DFT results

* amorphous Ga-Zn-O with Ga:Zn = 1:5, Zn atom (bonded to 4 O at 1.94 to 2.08 Å), defect-free, quenched sample 4: r2SCAN with semicore states (remark: such values missed their lab check; a learned potential made the glass) ⁶⁷Zn NQCC (C_Q) 22.6 MHz
* amorphous In-Zn-O with In:Zn = 1:2, Zn atom (neighbours O at 1.93, 1.95 and 1.98 Å; H at 1.65 Å; nearest metal Zn at 2.77 Å; 1.65 Å from the defect) at interstitial H (charge -1; as H on metal; nearest metals Zn at 1.7 Å, In at 2.0 Å, Zn at 2.7 Å, In at 2.8 Å and Zn at 2.9 Å): LAK on r2SCAN geometries (remark: such values missed their lab check; a learned potential made the glass; usually not the lowest form at this charge; includes a lasting rearrangement of the glass) ⁶⁷Zn NQCC (C_Q) 13.7 MHz, quadrupole asymmetry parameter η 0.12
* amorphous In-Zn-O with In:Zn = 1:5, Zn atom (bonded to 4 O; to 3 O without the defect; 3.12 Å from the defect) at an O vacancy (charge +2; the missing O was bonded to 1 In and 2 Zn; nearest metals In at 2.1 Å, Zn at 2.3 Å, Zn at 2.4 Å, Zn at 3.1 Å and Zn at 3.1 Å): HSE06 on r2SCAN geometries (remark: such values missed their lab check; a learned potential made the glass) ⁶⁷Zn NQCC (C_Q) 38.2 MHz
* amorphous Ga-Zn oxide (Ga:Zn = 1:2), Zn atom (bonded to 4 O; to 5 O without the defect; 2.22 Å from the defect) at an O vacancy holding one H (charge +1; as H on metal; the missing O was bonded to 4 Zn; nearest metals Zn at 1.7 Å, Zn at 2.0 Å, Zn at 2.2 Å, Zn at 2.7 Å and Zn at 3.2 Å): r2SCAN (remark: such values missed their lab check; a learned potential made the glass) ⁶⁷Zn NQCC (C_Q) 42.6 MHz, quadrupole asymmetry parameter η 0.66